Relaxed structures from a DFT study of the gas-phase oxidative addition Ir(acac) + CH3OH → IrH(CH3O)(acac); acac: acetylacetonate

They can include metastable forms and fragments. Learned potentials proposed many of the starting structures.

A free molecule (6 C, 11 H, 1 Ir and 3 O atoms, singlet), relaxed in ωB97X-D3(BJ):
21
pbc="F F F"
Ir 0.876 -0.841 -0.891
C 0.745 1.245 2.905
H -0.038 1.698 3.528
H 1.274 0.473 3.484
H 1.484 2.012 2.629
C 0.185 0.626 1.65
O 1.056 0.062 0.91
C -1.187 0.688 1.378
H -1.839 1.204 2.082
C -1.759 0.062 0.264
C -3.252 0.08 0.058
H -3.624 -0.955 0.026
H -3.772 0.631 0.853
H -3.476 0.54 -0.916
O -1.112 -0.566 -0.637
C 2.706 -1.463 -3.179
H 2.378 -2.087 -4.029
H 2.566 -0.403 -3.441
H 3.78 -1.65 -3.007
O 1.981 -1.841 -2.025
H 1.028 0.487 -1.641
